- clean (110) surface of molybdenum, band of the scissor of CH2 bonded to two Mo and O (one mode per cell) at the reacting site after the step OMe* → H2C=O* + H* (earlier: OMe is adsorbed alone), cell covering 1.1 square nanometres: r2SCAN+rVV10 (remark: such values missed their lab check in r2SCAN+rVV10; the product may have lower forms) harmonic wavenumber 1409 cm-1, harmonic wavenumber with D in place of H 1039 cm-1
- fluorinated monoclinic HfO2(-111), with 18.3 F per nm², ligand transfer F* + SiH4 → H* + SiH3F, which hands H to a top Hf atom (originally bonded to 5 F and 3 O), 1.31 nm² cell: r2SCAN+rVV10 (remark: the product has a lower form; the starting site has a lower form; the surface is metastable, as it has a lower form) zero-point correction to the reaction energy (from the separated reactants to the separated products) 0.03 eV
- α-cristobalite SiO2(101) with 4.9 single silanols per nm², band of the Si-O stretch of OH bonded to La and Si (one mode per cell) at the reacting site after the step La-O-H* + Hf(NMe2)4 → La-O-Hf(NMe2)3* + HNMe2 (earlier: LaCp3 binds at O-H and loses Cp as CpH, then H2O replaces the grafted group's Cp with OH, releasing CpH (twice)), 1.6 nm² cell: rev-vdW-DF2 (remark: other bonds also changed, which the equation doesn't show; the product may have lower forms) mean length of the stretching bonds 1.669 Å
- amorphous In-Ga-Zn oxide (In:Ga:Zn = 1:2:1), O atom (bonded to 1 In, 1 Ga and 1 Zn; 3.04 Å from the defect) at an O vacancy holding two H (charge +2; as one H on metal and a hydroxyl; the missing O was bonded to 1 In, 1 Ga and 1 Zn; nearest metals Zn at 1.9 Å, Ga at 2.1 Å, In at 2.9 Å, Ga at 3.3 Å and Ga at 3.3 Å): HSE06 on r2SCAN geometries (remark: such values missed their lab check; a learned potential made the glass) quadrupole coupling C_Q of ¹⁷O 6.14 MHz
- otherwise hydrogen-covered silicon (111) face, band of the symmetric Si-H stretch of SiH3 bonded to Si (2 modes per cell) at the reacting site after the step Si2H6(g) → SiH3* + SiH3* (at two neighbouring top atoms (bare Si and bare Si)), cell covering 1.2 square nanometres: GGA-PBEsol (remark: not checked against measurements; the product may have lower forms; rough, from few k-points) infrared intensity (per cell, summed over both in-plane directions) 2.6 km/mol
- the aqueous equilibrium [Ir(H2O)6]³⁺ + C2H2N3⁻ ⇌ [Ir(C2H3N3)(OH)(H2O)4]²⁺ + H2O, ligand, in any protonation state: 1,2,4-triazole: ωB97M-V/SMD//B3LYP-D4 with 12 explicit outer waters (remark: this method missed its lab check; the method's mean absolute error on like measurements is 2.5 log units) log10 of the binding constant at 25 °C 17.9, standard Gibbs energy of reaction at 25 °C -101.9 kJ/mol
- α-Ga₂O₃ (R-3c) with 1.04 at.% of the O sublattice occupied by F (6.5×10^20 cm^-3), periodic dopants in the neutral charge state, lattice vectors of the r2SCAN-relaxed undoped host, spin-orbit effects omitted: LAK on r2SCAN geometries (remark: the same calculation in HSE06 missed its lab check) calculated change in the band gap on doping (between the host-like band edges) -0.039 eV
- an extra Pt atom in amorphous Si2N2O, mean over cells' lowest sites: HSE06 on r2SCAN geometries (remark: not checked against measurements; a learned potential made the glass; the guest binds to a flaw of the glass in some cells) transition level above valence band (+2/+1) 0.67 eV, transition level above valence band (+1/0) 0.80 eV, transition level above valence band (0/-1) 3.44 eV
- nitrogen substituting for oxygen near the interface of amorphous SiO₂ on amorphous InGaZnO₄, 3.0 Å deep in a-InGaZnO₄, measured from interface 1: HSE (remark: one site in one model; a metastable level; the glass itself may hold the carrier; this method missed its lab check) transition level above valence band of amorphous InGaZnO4 (0/-1) 1.75 eV
- Ar at the Cu(111)/TiN(111) coincidence interface with N-terminated TiN, site of lowest segregation energy, one solute atom per 0.66 nm², near-coincidence match of 4:3 surface cells, in-plane rotation 30°, misfit accommodated by straining TiN -2.4% and -2.4%: r²SCAN (remark: an idealized interface, with no sites tried inside the TiN) shortest Ar-Cu distance from the solute 2.48 Å, shortest Ar-N distance from the solute 2.57 Å, shortest Ar-Ti distance from the solute 3.24 Å, Bader charge of the Ar solute -0.11 e, Voronoi volume of the Ar solute 12.8 Å³
- reaction Al(CH3)2Cl* → Al(CH3)2* + Cl* on Al-terminated RuAl(100) precovered with 2.5 Me-amd per nm², 1.61 nm² cell, Me-amd: N,N'-dimethylacetamidinate: r2SCAN+rVV10//rev-vdW-DF2 (remark: the same calculation in rev-vdW-DF2 missed its lab check on clean surfaces' barriers; the saddle has no imaginary mode on a rigid slab; the layer rearranges into a higher form than its reference, and a lower one may exist; the clean surface's cell may differ in width) energy of the transition state less that on the clean surface, both relative to the gas 0.10 eV
- germanium(II) telluride (GeTe) [R3m, No. 160], polar rhombohedral structure, in compression along [2-1-10], other stresses relaxed: r²SCAN transverse strain (perpendicular to the load and to [01-10], at 12% compressive strain) 6.6 %
- the reaction Ir(EtCp)(cod)* → Ir(cod)* + (EtCp)* on Ir(211) precovered with 7.7 CO per nm², 1.82 nm² cell, cod: 1,5-cyclooctadiene: harmonic transition-state theory on rev-vdW-DF2 (remark: this method missed its lab check on clean surfaces' barriers; DFT didn't follow the whole path; may be too fast, as any rise to the separated fragments isn't counted) log10 of the forward rate constant in s⁻¹ (200 °C) 2.5, log10 of the forward rate constant in s⁻¹ (300 °C) 4.3, log10 of the forward rate constant in s⁻¹ (400 °C) 5.6
- clean β-Si₃N₄(101̄0) surface, etch step F2(g) → 2 F (each on 1 Si), with the surface's N-Si and N-Si and N-Si parted (F2 breaking its F-F bond), computational cell spanning 1.32 nm² in the surface plane: HSE06-D3(BJ)//r2SCAN+rVV10 calculated gap of the thin slab with its surface states (before the step) 2.73 eV, highest occupied level of the slab (before the step, relative to vacuum) -5.69 eV, lowest unoccupied level of the slab (before the step, relative to vacuum) -2.96 eV, calculated gap of the thin slab with its surface states (with the products adsorbed) 1.79 eV
- As dangling bond (backed by two Ga) with added F near the interface of Al2O3 on As-terminated GaAs(001), at a depth of 0.7 Å in GaAs, measured from interface 1 between its upper As-terminated (001) face and Al₂O₃: r²SCAN (remark: one site in one model; the site was built around H, so may be tight; a lower structure may be missing; the passivant doesn't stay bonded at the defect; the defect moves or rebonds away from this site; not checked against measurements) passivation reaction energy (negative if exothermic) exchanging atoms with F2 molecules (Fermi level at mid-gap of GaAs) -4.85 eV, passivation reaction energy (negative if exothermic) from HF, releasing 1/2 H2 (Fermi level at mid-gap of GaAs) -2.03 eV
- gaseous GeH(NMe2), name: (dimethylamido)hydridogermanium: binary-encounter-Bethe (BEB) theory on G0W0 levels//ωB97X-D3(BJ) (remark: this method missed its lab check) peak total electron-impact ionization cross section 12.9 Å²
- zinc-blende Ge₀.₅Si₀.₅ [F4̄3m, No. 216], Co(Si) center, ordered model, charge q = 0, spin moment 1 μB per defect, n_def = 1×10²⁰ cm⁻³: PBEsol (partly with r2SCAN force constants) + T-matrix and Boltzmann transport (remark: the same calculation in r2SCAN missed its lab check; leaves out scattering by the defect's spin or reorientation; rough, as its electronic state depends on the k-points; the real, disordered material conducts heat much less well) lattice thermal conductivity at 200 K 41.2 W/(m K), lattice thermal conductivity at 400 K 25.4 W/(m K), lattice thermal conductivity at 600 K 19.4 W/(m K)
- amorphous indium zinc oxide with an atomic In:Zn ratio of 5:1, O atom (of a hydroxyl; neighbours Zn at 2.01 Å (which has 4 O), In at 2.17 Å (5 O); H at 0.968 Å; 0.97 Å from the defect) at interstitial H (charge +1; as a hydroxyl; nearest metals Zn at 2.4 Å, In at 2.7 Å, In at 2.8 Å, In at 3.0 Å and In at 3.5 Å): LAK on r2SCAN geometries (remark: such values missed their lab check; a learned potential made the glass) quadrupole coupling C_Q of ¹⁷O -6.07 MHz, field-gradient asymmetry η 0.43
- rutile SnO2 [P42/mnm], Cr on Sn's site, charge 0, spin 1, about D2h symmetry, nucleus: Sn with 6 O at 2.05 to 2.11 Å, 3.68 Å from the atom with the most spin, mean of 4 alike: HSE net spin on the atom (in its Voronoi cell) 0.002 electrons, net s spin on the atom (in its PAW sphere) 0.001 electrons, net p spin on the atom (in its PAW sphere) 0.002 electrons
- reaction (CH3)2NNH2* → N(CH3)2* + NH2* on Ru(0001) precovered with 1.3 hfac per nm², 1.59 nm² cell, hfac: hexafluoroacetylacetonate: harmonic transition-state theory on r2SCAN+rVV10//rev-vdW-DF2 (remark: the same calculation in rev-vdW-DF2 missed its lab check on clean surfaces' barriers; any barrier to entering the layer is left out; may be too fast, as any rise to the separated fragments isn't counted) log10 of the reaction probability per collision from the gas (300 °C, if the layer doesn't block it) 0.0
- polar orthorhombic (Pca21) Hf0.5Zr0.5O2 with N on 3.12% of the anion sites and compensating vacancies on 1.56% of the O sites, (001) film at -2% biaxial strain, one quasi-random Hf16Zr16O61N2 cell, lowest unconstrained path found for polarization reversal in 32 formula units: r²SCAN (remark: not checked against measurements; the path passes a structure below both polar states) switching barrier 40.2 meV per formula unit
- amorphous gallium zinc oxide with an atomic Ga:Zn ratio of 1:5, H atom (of a hydroxyl; nearest O at 0.968 and 2.20 Å; its O has Zn at 2.01 Å (which has 4 O), Zn at 2.03 Å (4 O), Zn at 2.07 Å (4 O)) at interstitial H (charge +1; as a hydroxyl; nearest metals Zn at 2.3 Å, Zn at 2.5 Å, Zn at 2.5 Å, Zn at 2.6 Å and Zn at 2.7 Å): LAK on r2SCAN geometries (remark: such values missed their lab check, which had only other elements; a learned potential made the glass) quadrupole coupling C_Q of ²H 0.292 MHz, field-gradient asymmetry η 0.02
- (101̄0)-cut slab of B4 (wurtzite, P63mc) ZnO with 6 cationic layers and vacuum on both sides, (2×1) surface supercell, unpassivated, 1 Ga_Zn + 1 N_O per 34 Å², dopants in the top cation layer: one-shot HSE06 on r2SCAN+rVV10 orbitals and geometries (remark: the same calculation in r2SCAN+rVV10 missed its lab check) segregation energy from the film's middle (negative if favorable) -0.786 eV per Ga
- borosilicate glass with four B to 15 Si (modelled as Si30B8O72), one HF molecule, at one cell's bottleneck, in a ring of 8 Si and 8 O atoms, centred 2.22 Å from the nearest atom of the undisturbed glass, closest contact H to O 1.70 Å: r2SCAN on r2SCAN+rVV10 geometries (remark: not checked against measurements; the glass is a bond-switching model) barrier to permeation (highest point of the easiest path through the glass, relative to the free gas) 0.13 eV, barrier to diffusion (highest point of the easiest path through the glass, relative to the lowest site) 0.62 eV